Computed values

At the MACE-MPA-0 (machine-learned potential) level, Al2AsP (P-4m2) shows an energy of mixing ΔE_mix (reference states: AlAs and AlP, both in space group F-43m) of 6.769 meV atom⁻¹. According to DFT (PBE), Al4As3P (P-43m) (remark: doubtful: it includes the strain energy of another functional's geometry) has an energy of mixing ΔE_mix (reference states: AlAs and AlP, both in space group F-43m) of 6.477 meV atom⁻¹.